Computed values

- gas-phase dissociative electron attachment e⁻ + Ir(Me-amd)(C2H4) → Ir(C2H4) + Me-amd⁻, Me-amd: N,N'-dimethylacetamidinato: B2GP-PLYP-D3(BJ)//ωB97X-D3(BJ) (remark: not checked against measurements) thermochemical threshold at 0 K 2.04 eV
- CuAl2 (space group I4/mcm), P migration by the interstitial mechanism, in the fastest direction, along [001], under 1 bar of P2, as if the solution stayed dilute and no compound formed: PBEsol + harmonic transition-state theory on rescaled r²SCAN geometries and vibrations (remark: not checked against measurements) common logarithm of the permeability coefficient in atoms per metre per second at 100 °C 13.1, common logarithm of the permeability coefficient in atoms per metre per second at 400 °C 15.2, common logarithm of the permeability coefficient in atoms per metre per second at 800 °C 16.2
- amorphous SiO2 surface model (OH coverage = 4.1 nm⁻²), band of the O-H stretch of hydrogen-bonded OH bonded to Si (the lower in wavenumber of 2 such; one mode per cell) at the reacting site before the step O-H* + O-SiH3* → (O)2SiH2* + H2 (earlier: SiH3(NiPr2) binds at O-H and loses NiPr2 as HNiPr2), 1.5 nm² cell: rev-vdW-DF2 (remark: not checked against measurements; one small patch, and a learned potential made the glass) absolute IR intensity A per cell (E-field perpendicular to the surface) 0.0 km/mol
- diamond cubic Si (space group Fd-3m), Ta on Si's site, net spin 1 μB at charge 0 and 2 μB at charge -1: r²SCAN (remark: such values missed their lab check) Franck–Condon relaxation energy in charge state 0 after a vertical transition from charge state -1 0.03 eV, Huang–Rhys factor for lattice relaxation after the charge-state change -1 → 0, evaluated in charge state 0 1.1, energy of the effective phonon mode at charge 0, 1D configuration coordinate for the 0/-1 transition 25 meV, Franck–Condon relaxation energy in charge state -1 after a vertical transition from charge state 0 0.03 eV, Huang–Rhys factor for lattice relaxation after the charge-state change 0 → -1, evaluated in charge state -1 1.1, energy of the effective phonon mode at charge -1, 1D configuration coordinate for the 0/-1 transition 25 meV
- the gas-phase reaction Si(CH3)2(N(CH3)2)2 + Si(OCH3)(OSiH3)3 → Si(CH3)2(OCH3)(N(CH3)2) + Si(OSiH3)3(N(CH3)2), second reactant: a molecular model of a methoxy group; surface modeled: silica: ωB97X-D3(BJ) length of the new silicon–oxygen bond in the first reaction product 1.66 Å, MBO(Si–O) for the new bond in the first product 1.13, partial atomic charge (Hirshfeld) on Si in product 1 0.45 e, r(Si–N) for the bond formed in the second product 1.69 Å, MBO of the newly formed Si–N bond in product 2 1.21, q(Si) (Hirshfeld, reaction site, second product) 0.57 e
- alpha-germanium, divacancy (V2) (VGe–VGe), at the measured lattice, charge -3, spin 1/2, about C1 symmetry, nucleus: Ge with 3 Ge at 2.48 to 2.50 Å, 3.34 Å from the atom with the most spin: PBEsol on HSE06 geometries (remark: probably depends on the cell's size; sensitive to the k-mesh; rough, as it's sensitive to the k-mesh; the isotropic part lacks core polarization) ⁷³Ge Fermi contact hyperfine interaction -8.30 MHz, ⁷³Ge dipolar hyperfine constant T (A∥ = a_iso + 2T) -0.60 MHz
- LaHg3 (space group P63/mmc), r2SCAN structure: HSE06 ⟨v_F⟩ 6.33 ×10⁵ m/s
- In-Ga-Zn oxide (amorphous, 1:1:4 metal atomic ratio), Zn atom (neighbours O at 1.90, 1.91 and 1.98 Å; nearest metal Zn at 2.86 Å; 2.0 Å from the defect) at an O vacancy (charge +1; the missing O was bonded to 4 Zn; nearest metals Zn at 1.8 Å, Zn at 1.9 Å, Zn at 2.0 Å, Zn at 2.3 Å and Ga at 3.5 Å): LAK on r²SCAN geometries (remark: a learned potential made the glass; this form is never the stable one in HSE06) atomic s spin population ρ_s in the PAW sphere 0.005 electrons, p-orbital spin population in the atom's PAW sphere 0.023 electrons, n_d↑ − n_d↓ in the atom's PAW sphere 0.015 electrons
- single Ru atom adsorbed at an A-type, square-microfaceted step of Ir(111): transition-state theory on RPBE with r²SCAN+rVV10's prefactor (remark: the same calculation in r2SCAN+rVV10 missed its lab check on barriers; functionals disagree on its spin) adatom jump rate per path on the terrace at 25 °C 2.9e+07 s⁻¹, adatom jump rate per path on the terrace at 100 °C 2.8e+08 s⁻¹, adatom jump rate per path on the terrace at 250 °C 3.7e+09 s⁻¹, adatom jump rate per path on the terrace at 400 °C 1.6e+10 s⁻¹
- the reaction cyclo[CCH2CH(O)CHCHCH]* + O* → cyclo[CCHCH(O)CHCHCH]* + OH* on Mo(110): harmonic transition-state theory on RPBE//rev-vdW-DF2 common logarithm of the rate constant of the forward reaction in s⁻¹ per site, at 200 °C and unit coverages -0.9, common logarithm of the rate constant of the forward reaction in s⁻¹ per site, at 300 °C and unit coverages 1.6, common logarithm of the rate constant of the forward reaction in s⁻¹ per site, at 400 °C and unit coverages 3.4, log10(k_rev/s⁻¹) at 300 °C, per site at unit coverages 8.3
- bare W(110), reaction MoCp2H2 → MoH(C5H5)2* + H* (MoCp2H2 = bis(cyclopentadienyl)dihydridomolybdenum), 1.13 nm² cell, gas at 10 Pa: transition-state theory on rev-vdW-DF2//r²SCAN+rVV10 (remark: this method missed its lab check on sticking probabilities) log10(k_−1/s⁻¹) for the reverse step at 250 °C 8.4, lg of the reactive collision probability at the surface at 250 °C 0.0
- gaseous GeEt2, name: diethylgermanium: ωB97X-D3(BJ) zero-point vibrational energy 3.515 eV